First-principles data

At the DFT-PBE level, Ni14Sr5B10 (Fmmm, no. 69) shows a volume of 12.1 Å^3/atom.
According to DFT-PBE, AlB2-type NbB2 (P6/mmm) (+1% uniaxial strain along [1-100]) has a volume of 9.3 Å^3/atom.